ZrCl4 adsorbed on amorphous SiO2 with 2.1 OSiMe3 and 2.1 OH per nm², coverage 0.69 per nm², intact; HSE06-D3//r²SCAN+rVV10 (remark: not checked against measurements; distant slab atoms move, so it may depend on the cell's size; one small patch, and a learned potential made the glass; the surface is metastable, as it has a lower form); adsorption energy E_ads (negative = exothermic): -1.52 eV
gaseous FeOBr⁺, quintet, cation of: bromooxoiron; B2GP-PLYP-D3(BJ)//ωB97X-D3(BJ) (remark: the triplet is spin-contaminated, so the true gap may differ much; spin-contaminated); electronic energy of the S = 1 state relative to the S = 2 state: 0.46 eV
hydrogen interstitial (H_i) in a-In-Ga-Zn-O with In:Ga:Zn = 1:1:2, S2 (162-atom structural model); HSE06 + transition-state theory with r²SCAN prefactors (remark: a learned potential made the glass; the activation energy is too high, to judge by measurements); activation energy of the defect diffusion coefficient, charge +1, 100–400 °C: 1.02 eV; log10 of the diffusion pre-exponential factor D0 in cm²/s, charge state +1, 100 to 400 °C: -2.8
gas-phase ion-pair formation e⁻ + Sc(vinyl)Cl2 → Sc(vinyl)Cl⁺ + Cl⁻ + e⁻; r²SCAN-D4//ωB97X-D3(BJ) (remark: not checked against measurements); thermodynamic threshold (T = 0 K): 7.98 eV
Ru in P6_3/mmc, suspended (10-10)-oriented film, 1.17 nm in thickness,, 10-atomic-layer slab, Ru termination on both sides, each cut 0.78 Å above the adjacent layer, 300 K, current ∥ [0001]; PBEsol on rescaled r²SCAN geometries (remark: not checked against measurements; functionals differ widely on its moments); conductance per unit width in the ballistic limit (Fermi energy shifted by -0.2 eV): 15.4 G₀/nm; conductance per unit width in the ballistic limit (Fermi energy shifted by -0.1 eV): 17.2 G₀/nm; conductance per unit width in the ballistic limit (Fermi energy shifted by +0.1 eV): 16.2 G₀/nm; conductance per unit width in the ballistic limit (Fermi energy shifted by +0.2 eV): 17.4 G₀/nm
gas-phase reaction GaH2(NCO) → GaH + HNCO; ωB97M(2)//PBE0-D3(BJ) (remark: not checked against measurements); enthalpy change of the reaction at 298 K: 152.1 kJ mol⁻¹
2H-WS2 in P63/mmc, interstitial H, 2H polytype, at the measured lattice, charge 0, Cs symmetry, local vibrational mode: the highest of 4, mainly a stretch of S-H; HSE06 (remark: rough, as the stretch pulls hard on its neighbours); vibrational frequency in the harmonic approximation: 1965 cm-1
In-Ga-Zn oxide (amorphous, 4:1:1 metal atomic ratio), O atom (bonded to 3 In at 2.02 to 2.20 Å), defect-free, melt-quenched sample 1; r²SCAN with semicore states (remark: such values missed their lab check; a learned potential made the glass); ¹⁷O quadrupolar coupling constant C_Q: 5.52 MHz